Simulation summary

Task: estimate the HSE06 result for K2SF4Cl2 (I4/m).
Answer: calculated band gap 3.01 eV

Q: What does HSE06 give for SnSi3 (R3m) ((0001)-plane biaxial strain: -1.6%)?
A: The calculated band gap is 0.50 eV.

Q: What does AM05 give for LuSeF (P63/mmc)?
A: The calculated band gap is 1.97 eV.

Q: What does HSE06 give for CdPb4S2Se3 (Imm2)?
A: The calculated band gap is 1.29 eV.

Task: estimate the HSE06 result for TlBiF4 (P4/mmm).
Answer: calculated band gap 4.75 eV

Q: What does PBEsol+DMFT give for NbOIBr2 (C2)?
A: The calculated band gap is 1.45 eV.

Task: estimate the LDA result for BSe (R-3m) (on the lattice of BS) (remark: doubtful: a control may not isolate what it is meant to, or may not be quite as described).
Answer: calculated band gap 1.75 eV

Task: estimate the HISS result for Mn4S3Se (Cm) (remark: not the ground state).
Answer: calculated band gap 2.39 eV